Calculated properties

HSE06 run on anatase TiO2, N_O–N_O center, lowest-energy structure taken separately for each charge (remark: an unsure charge correction; the pair may not be bound; its two charges lie on unlike sites or axes; not checked against measurements) finished: (+2/-2) charge transition level above the VBM at +1.5% hydrostatic volume change = 3.025 eV, ε(+2/-2) − E_VBM at +2% biaxial (001) strain = 2.955 eV, Fermi level above EV at which the stable charge state changes between +2 and -2, for the lowest-energy defect orientation at +1% strain under uniaxial stress along [100] = 3.002 eV